Calculated properties

compound  symmetry  system  theory  remark  result
Ni  Fm-3m  in shear on (001) along [100], other stresses relaxed  PBEsol  -  relative change in shear-plane spacing at 1.4% shear strain 0.1 %; relative change in shear-plane spacing at 3.5% shear strain 0.3 %; relative change in shear-plane spacing at 7% shear strain 1.1 %; relative change in shear-plane spacing at 10.5% shear strain 2.3 %; relative change in shear-plane spacing at 12.2% shear strain 3.1 %; relative change in shear-plane spacing at 14% shear strain 4.0 %
bare α-Al2O3(1-102)  -  recoil ejection of O from the surface, kick along the outward normal to the O atom, which has 3 O-Al bonds to the surface and is outermost, 1.22 nm² cell at 0 K  r2SCAN+rVV10 on r2SCAN geometries  not checked against measurements  energy to remove a neutral O atom to infinity without relaxation 9.62 eV
germanium adatom on iridium (111)  -  -  r2SCAN+rVV10  -  nearest-neighbour distance to Ir at the preferred adsorption site 2.47 angstrom; perpendicular height over the clean surface's highest atom, in the most favorable site 1.91 angstrom; Bader charge in the ground-state adsorption site 0.51 e; absolute Hirshfeld spin moment of the adatom at its most stable site 0.00 μB; relative energy of the hcp site with respect to the fcc site -0.015 eV
YRu$_2$Si$_2$  I4/mmm  averaged over orientations, single crystal with fully diffuse surfaces  r2SCAN + a Boltzmann size-effect model  not checked against measurements; its bulk resistivity comes from a calculation that missed its lab check  resistivity of a 5 nm wide square wire at 295 K 43.5 micro-ohm cm; resistivity of a 10 nm wide square wire at 295 K 29.5 micro-ohm cm; resistivity of a 20 nm wide square wire at 295 K 22.4 micro-ohm cm; resistivity of a 50 nm wide square wire at 295 K 18.4 micro-ohm cm
ZrO$_2$ + 6.25 at.% Sc (cation basis), orthorhombic Pbca, antipolar, with 1.56% of O sites empty to balance the dopant charge  -  clamped to the polar phase's (001) plane at -3% biaxial strain, in its own lowest orientation, one quasi-random Zr30Sc2O63 cell  r2SCAN+rVV10  -  crystal volume per cation-sublattice site 33.20 Å³; in-plane film stress, averaged over the two in-plane directions (tensile > 0) -4.0 GPa
[Sn(C$_2$H$_3$N$_3$)(OH)(H$_2$O)$_2$]⁺ in aqueous solution  -  seesaw, singlet, ligand bound by 1 ring N, protonated at ring N; ligand, in any protonation state: 1,2,4-triazole  B3LYP-D4/C-PCM with 12 explicit outer waters  -  Sn–N(ligand ring) bond length (mean) 2.304 angstrom; mean Sn–O(hydroxo) distance 2.093 angstrom; average Sn–O$_w$ bond distance 2.538 angstrom; H-bond count with outer waters (solute as donor) 6; no. of H-bonds accepted from outer H₂O 4
heavily tin-doped GaAs (F-43m, 1.4×10²¹ dopant atoms/cm³ on 6.25% of the gallium sites)  -  periodic array of neutral dopants, at the undoped r2SCAN lattice, no spin-orbit coupling  LAK on r2SCAN geometries  not checked against measurements  free-electron-to-donor ratio n/N$_D$ 1
the gas-phase dissociation ZrCl2I → ZrCl2 + I  -  -  PBE0-D3(BJ)//ωB97X-D3(BJ)  not checked against measurements  bond cleavage energy at 0 K 3.77 eV
TiOF⁻ + F dissociation channel of electron attachment to an isolated TiOF$_2$ molecule  -  -  CCSD(T)//ωB97X-D3(BJ)  not checked against measurements; some of this molecule's thresholds have a large triples correction; a ground state's spin is unsure  thermochemical threshold E$_{th}$(0 K) 5.12 eV
SiO$_2$(101) (α-cristobalite, single SiOH: 4.9 nm⁻²)  -  N atom (in C10H26HfN3; bonded to H, C and Hf; accepting an H bond from O) of the adsorbed product of the step O-Hf(NEt2)3* → O-Hf(NHEt)(NEt2)2* + CH2=CH2 (earlier: Hf(NEt2)4 binds at O-H and loses NEt2 as HNEt2), coverage 0.61 per nm²  r2SCAN+rVV10  the product may have lower forms  length of the N–H bond 1.02 angstrom; length of the N–C bond 1.47 angstrom; length of the N–Hf bond 2.11 angstrom; H···acceptor distance of the hydrogen bond accepted from O 1.65 angstrom; height along the surface normal, measured from the adsorbate-free slab's topmost heavy atom 1.6 angstrom
perovskite-phase SrTiO$_3$  -  (111) film at +2% biaxial strain, space group Cc, pseudocubic axes a ≤ b ≤ c, single domain at 0 K and fixed strain  r2SCAN+rVV10 with PBEsol's Born charges and ε∞  this method missed its lab check; functionals disagree over twofold along one direction; functionals give different space groups; the cell is polar, so this may be a frozen ferroelectric's response; omits the quantum motion that keeps real SrTiO3 non-polar  mean static dielectric constant ε$_0$ 136; out-of-plane static dielectric constant 97.9; static dielectric constant along a 85.7; ε$_b$(0) 157; static permittivity ε$_c$ 166
Cl$_2$ adsorbed on silicon (100)-(2×1) terminated with one H per dimer atom  -  coverage 0.85 per nm², reacted: split into 2 × Cl (on Si), 1 Cl-Cl bond opened  rev-vdW-DF2//r2SCAN+rVV10  not checked against measurements; other products may be lower  reaction energy for chemisorption from the gas, with reaction at the surface (negative = exothermic) -3.39 eV
unsaturated Si bond with three Si back-bonds near the SiO$_2$/Si$_{0.75}$Ge$_{0.25}$(001) interface, Si$_{0.75}$Ge$_{0.25}$ being strained to Si  -  0.8 Å into the Si0.75Ge0.25 from interface 2, total charge -1, reaction: Si-H + H in a bond of the channel → bare Si + H2  HISS + transition-state theory with a kT/h prefactor  one path at one site in one model; the bonds that change differ from those named; the reactants have a lower arrangement; the same calculation in HSE06 missed its lab check  log₁₀ of the forward reaction rate (s⁻¹) including zero-point energy at 125 °C 0.9; log₁₀ of the forward reaction rate (s⁻¹) including zero-point energy at 400 °C 6.0
Mo adatom on pristine freestanding monolayer h-BN  -  -  RPBE on r2SCAN+rVV10 geometries  the same calculation in r2SCAN+rVV10 missed its lab check  binding strength at the deepest site, measured from the isolated atom (positive if bound) -0.13 eV; transition-state energy relative to the isolated atom, for passage through the sheet 5.06 eV
elementary step CH$_3$C(CH$_2$)OH* + * → CH$_3$C(CH)OH* + H* on Cu(111)  -  -  harmonic transition-state theory on r2SCAN+rVV10//rev-vdW-DF2  the same calculation in rev-vdW-DF2 missed its lab check on barriers  log10(k$_1$/s⁻¹), forward step, T = 200 °C 1.2; log10(k$_1$/s⁻¹), forward step, T = 300 °C 3.2; log10(k$_1$/s⁻¹), forward step, T = 400 °C 4.6; log10 of the reverse rate coefficient in s⁻¹ per surface site at 300 °C, for unit coverages of the reacting species 5.1; reactive sticking coefficient at 300 °C (log10) -6.2
gas-phase reaction HfCpCl3 + SiH(OSiH3)3 → Hf(Si(OSiH3)3)Cl3 + CpH  -  second reactant: a molecular model of a hydride; surface modeled: silica  ωB97M-V//ωB97X-D3(BJ)  another of the model's groups binds in the highest saddle, which may lie too low  ratio of the Eckart tunneling-corrected to the uncorrected rate constant for the highest TS at 100 °C 1; ratio of the Eckart tunneling-corrected to the uncorrected rate constant for the highest TS at 200 °C 1; ratio of the Eckart tunneling-corrected to the uncorrected rate constant for the highest TS at 300 °C 1; ratio of the Eckart tunneling-corrected to the uncorrected rate constant for the highest TS at 400 °C 1